Calculated properties

CaPd2PAs (space group I4mm), (100) surface, 6.3 Å film
functional: WC
density of states within about 0.2 eV of the Fermi level: 0.374 states/eV per atom

intermetallic CaYPt₂ (space group P4/mmm)
functional: DFT-r2SCAN
density of states within about 0.2 eV of the Fermi level: 0.397 states/eV per atom
mean Fermi velocity: 8.017 10⁵ m/s

Pd4Cu5 (space group I4/mmm), (110) surface, 5.7 Å film
functional: BEEF-vdW
remark: doubtful
density of states within about 0.2 eV of the Fermi level: 0.481 states/eV per atom

RuZn₂Si (ruthenium zinc silicide) (space group P6₃/mmc)
functional: DFT-r2SCAN
remark: doubtful
density of states within about 0.2 eV of the Fermi level: 0.368 states/eV per atom

CuAs₂Se (space group P3m1)
functional: DFT-r2SCAN
density of states within about 0.2 eV of the Fermi level: 0.391 states/eV per atom
mean Fermi velocity: 5.618 10⁵ m/s

intermetallic MgLaCuZn (space group F4̄3m), (110) surface, film 4.9 angstroms in thickness
functional: DFT-PBEsol
density of states within about 0.2 eV of the Fermi level: 0.859 states/eV per atom

intermetallic NiAgCu₂ (space group I4/mmm), (100) surface, film 3.7 angstroms in thickness
functional: DFT-HSE06
density of states within about 0.2 eV of the Fermi level: 0.362 states/eV per atom

intermetallic MgYAu₄Zn₂ (space group R3̄m), (112̄0) surface, film 9.0 angstroms in thickness
functional: DFT-r2SCAN
density of states within about 0.2 eV of the Fermi level: 0.432 states/eV per atom

intermetallic Ca₃RhCu (space group Pmmn), (001) surface, film 12.9 angstroms in thickness
functional: rVV10
density of states within about 0.2 eV of the Fermi level: 0.430 states/eV per atom

AlB2-type TiB₂
functional: BLYP
density of states within about 0.2 eV of the Fermi level: 0.145 states/eV per atom

MgZr2In (space group I4/mmm), (100) surface, 4.4 Å film
functional: DFT-HSE06
density of states within about 0.2 eV of the Fermi level: 0.901 states/eV per atom

CaMnNiP₂ (calcium manganese nickel phosphide) (space group I4̄m2), (100) surface, film 3.8 angstroms in thickness
functional: DFT-PBEsol
density of states within about 0.2 eV of the Fermi level: 0.536 states/eV per atom
spin polarisation near the Fermi level: -23.20 %
largest spin moment on one atom: 2.811 μB

intermetallic La₂Au₄Ag₃ (space group Fmmm)
functional: BEEF-vdW
density of states within about 0.2 eV of the Fermi level: 0.540 states/eV per atom

WTaS₃Te (space group Cm), 2D sheet, 1L
functional: rVV10
density of states within about 0.2 eV of the Fermi level: 0.592 states/eV per atom

intermetallic Au₃In₂Sn (space group P2₁/m), (010) surface, film 7.7 angstroms in thickness
functional: DFT-r2SCAN
remark: doubtful
density of states within about 0.2 eV of the Fermi level: 0.390 states/eV per atom

SrAuP (space group I-4m2), (100) surface, 4.3 Å film
functional: DFT-HSE06
remark: doubtful
density of states within about 0.2 eV of the Fermi level: 0.259 states/eV per atom